Computed values

| Formula | Case | Method | Remark | Result |
|---|---|---|---|---|
| Ga-Zn-O in the amorphous phase (Ga:Zn at. ratio 1:1) | O atom (bonded to 1 Ga and 2 Zn; 3.39 Å from the defect) at an O vacancy (charge 0; the missing O was bonded to 2 Ga and 1 Zn; nearest metals Ga at 1.5 Å, Ga at 1.7 Å, Ga at 3.5 Å, Ga at 3.6 Å and Zn at 3.6 Å) | r2SCAN meta-GGA | such values missed their lab check; a learned potential made the glass; includes a lasting rearrangement of the glass | ¹⁷O quadrupole coupling C_Q (eQV_zz/h) 4.56 MHz; η (EFG) 0.79 |
| In-Ga-O in the amorphous phase (In:Ga at. ratio 2:1) | O atom (bonded to 3 In; 3.56 Å from the defect) at an O vacancy (charge 0; the missing O was bonded to 2 In and 1 Ga; nearest metals Ga at 1.5 Å, In at 1.9 Å, In at 2.4 Å, In at 3.2 Å and Ga at 3.3 Å) | HSE06 on r2SCAN geometries | such values missed their lab check; a learned potential made the glass | ¹⁷O quadrupole coupling C_Q (eQV_zz/h) 6.56 MHz |
| In2O3 with an amorphous structure | O atom (bonded to 4 In; 1.74 Å from the defect) at interstitial H (charge +1; as a hydroxyl; nearest metals In at 2.6 Å, In at 2.6 Å, In at 2.6 Å, In at 2.7 Å and In at 2.8 Å) | HSE06 on r2SCAN geometries | such values missed their lab check; a learned potential made the glass | ¹⁷O quadrupole coupling C_Q (eQV_zz/h) 3.43 MHz |
| In-Ga-O in the amorphous phase (In:Ga at. ratio 1:2) | O atom (bonded to 3 In and 1 Ga at 1.93 to 2.56 Å), quenched sample no. 5, free of defects | LAK on r2SCAN geometries | such values missed their lab check; a learned potential made the glass | ¹⁷O quadrupole coupling C_Q (eQV_zz/h) 3.25 MHz |
| amorphous Ga-Zn oxide (Ga:Zn = 2:1) | O atom (bonded to 3 Ga; 3.93 Å from the defect) at an O vacancy (charge +2; the missing O was bonded to 3 Ga; nearest metals Ga at 2.1 Å, Ga at 2.1 Å, Ga at 2.6 Å, Ga at 2.8 Å and Zn at 2.9 Å) | LAK on r2SCAN geometries | such values missed their lab check; a learned potential made the glass | ¹⁷O quadrupole coupling C_Q (eQV_zz/h) 4.95 MHz |
| amorphous In-Ga oxide (In:Ga = 1:1) | O atom (bonded to 3 In and 1 Ga; 2.89 Å from the defect) at an O vacancy with one H 2.1 Å away (charge -1; as H on metal; the missing O was bonded to 2 In and 1 Ga; the metals nearest to the vacant site are Ga at 1.6 Å, In at 2.0 Å, In at 2.2 Å, In at 3.7 Å and Ga at 3.7 Å) | HSE06 on r2SCAN geometries | such values missed their lab check; a learned potential made the glass; it may ionize in a larger cell; metals trap two of the electrons, and in HSE06 such forms are almost never as stable as charge +1 | ¹⁷O quadrupole coupling C_Q (eQV_zz/h) 1.89 MHz |
| amorphous In-Ga-Zn-O (In:Ga:Zn = 1:4:1) | O atom (bonded to 2 Ga and 1 Zn at 1.82 to 1.94 Å), quenched sample no. 7, free of defects | LAK on r2SCAN geometries | such values missed their lab check; a learned potential made the glass | ¹⁷O quadrupole coupling C_Q (eQV_zz/h) 5.20 MHz |
| In-Zn-O in the amorphous phase (In:Zn at. ratio 1:3) | O atom (bonded to 1 In and 3 Zn at 1.92 to 2.19 Å), quenched sample no. 6, free of defects | LAK on r2SCAN geometries | such values missed their lab check; a learned potential made the glass | ¹⁷O quadrupole coupling C_Q (eQV_zz/h) 2.04 MHz |
| amorphous In-Ga-Zn-O (In:Ga:Zn = 1:3:6) | O atom (bonded to 2 Ga and 1 Zn; 3.41 Å from the defect) at an O vacancy (charge 0; the missing O was bonded to 1 Ga and 3 Zn; nearest metals Zn at 1.4 Å, Ga at 1.6 Å, Zn at 2.4 Å, Zn at 2.6 Å and Zn at 3.3 Å) | LAK on r2SCAN geometries | such values missed their lab check; a learned potential made the glass; includes a lasting rearrangement of the glass | ¹⁷O quadrupole coupling C_Q (eQV_zz/h) 5.19 MHz |
| amorphous In-Zn oxide (In:Zn = 1:2) | O atom (neighbours Zn at 1.91 Å (which has 4 O), Zn at 1.98 Å (5 O), In at 2.06 Å (3 O); 1.89 Å from the defect) at an O vacancy with one H 4.2 Å away (charge -1; as H on metal; the missing O was bonded to 2 In and 2 Zn; the metals nearest to the vacant site are In at 1.6 Å, Zn at 2.0 Å, Zn at 2.5 Å, In at 3.1 Å and Zn at 3.3 Å) | LAK on r2SCAN geometries | such values missed their lab check; a learned potential made the glass; it may ionize in a larger cell; metals trap two of the electrons, and in HSE06 such forms are almost never as stable as charge +1 | ¹⁷O quadrupole coupling C_Q (eQV_zz/h) 4.46 MHz; η (EFG) 0.46 |
| In-Zn-O in the amorphous phase (In:Zn at. ratio 5:1) | O atom (of a hydroxyl; neighbours Zn at 1.96 Å (which has 4 O), In at 2.21 Å (6 O), In at 2.39 Å (6 O); H at 1.009 Å; 1.01 Å from the defect) at interstitial H (charge +1; as a hydroxyl; nearest metals Zn at 2.4 Å, In at 2.6 Å, In at 2.7 Å, In at 2.8 Å and Zn at 2.8 Å) | HSE06 on r2SCAN geometries | such values missed their lab check; a learned potential made the glass | ¹⁷O quadrupole coupling C_Q (eQV_zz/h) -3.86 MHz; η (EFG) 0.28 |
| amorphous In-Ga-Zn oxide (In:Ga:Zn = 4:1:1) | O atom (bonded to 1 In, 1 Ga and 1 Zn at 1.82 to 2.10 Å), defect-free, quenched sample 7 | LAK on r2SCAN geometries | such values missed their lab check; a learned potential made the glass | ¹⁷O quadrupole coupling C_Q (eQV_zz/h) 5.13 MHz |